First-principles data

* orthorhombic La5AsTe4 (Immm, no. 71): r2SCAN density 6.38 g/cm³, energy above competing phases 15 meV/atom, cohesive energy 5.01 eV/atom, states at Fermi level 0.61 per eV per atom
* orthorhombic IrYSi (Pnma, no. 62): r2SCAN density 9.56 g/cm³, energy above competing phases -23 meV/atom, cohesive energy 6.44 eV/atom, states at Fermi level 0.33 per eV per atom
* orthorhombic CaNi2O10P2 (Fddd, no. 70): r2SCAN+U density 3.85 g/cm³, energy above competing phases 53 meV/atom, states at Fermi level 0.25 per eV per atom
* CaGdO2 (R-3m): r2SCAN density 6.75 g/cm³, energy above competing phases 111 meV/atom, cohesive energy 6.00 eV/atom, states at Fermi level 0.29 per eV per atom
* orthorhombic CaSrSi (Pnma, no. 62): r2SCAN+U density 2.85 g/cm³, energy above competing phases -19 meV/atom
* orthorhombic MnThSi2 (Cmcm, no. 63): r2SCAN density 7.72 g/cm³, energy above competing phases 5 meV/atom, cohesive energy 5.25 eV/atom, states at Fermi level 0.60 per eV per atom
* tetragonal ordered CdTe0.5Se0.5 (P-4m2, no. 115): r2SCAN+rVV10 density 5.71 g/cm³, energy above competing phases 15 meV/atom, cohesive energy 2.57 eV/atom
* cubic Ir6Ta2B (Fm-3m, no. 225): r2SCAN density 19.95 g/cm³, energy above competing phases 113 meV/atom, cohesive energy 7.78 eV/atom, states at Fermi level 0.44 per eV per atom
* tetragonal Co2YB2C (I4/mmm, no. 139): PBEsol density 6.39 g/cm³, energy above competing phases 45 meV/atom, states at Fermi level 0.62 per eV per atom
* tetragonal Fe2DyB2 (I4/mmm, no. 139): r2SCAN density 8.32 g/cm³, energy above competing phases 47 meV/atom, states at Fermi level 0.33 per eV per atom
* monoclinic Mn3SnP4O16 (Pm, no. 6): r2SCAN+U density 3.84 g/cm³, energy above competing phases 30 meV/atom
* orthorhombic Zn3Y2 (Immm, no. 71): r2SCAN density 5.90 g/cm³, energy above competing phases 75 meV/atom, cohesive energy 2.88 eV/atom, states at Fermi level 0.78 per eV per atom
* orthorhombic Ge2Se3 (Pnma, no. 62): r2SCAN+rVV10 density 5.36 g/cm³, energy above competing phases 94 meV/atom, cohesive energy 3.43 eV/atom, states at Fermi level 0.02 per eV per atom
* monoclinic FeCaF5 (P2_1/c, no. 14): r2SCAN density 3.20 g/cm³, energy above competing phases 16 meV/atom, cohesive energy 4.89 eV/atom; vs lab value: density 3.22 g/cm³
* NiAs-type ScTe: r2SCAN+rVV10 density 5.66 g/cm³, energy above competing phases -16 meV/atom, cohesive energy 4.72 eV/atom, states at Fermi level 0.68 per eV per atom; vs lab value: density 5.65 g/cm³ (hexagonal, 298 K)
* sulvanite Cu3NbS4 (P-43m): r2SCAN density 4.15 g/cm³, energy above competing phases -60 meV/atom, cohesive energy 4.45 eV/atom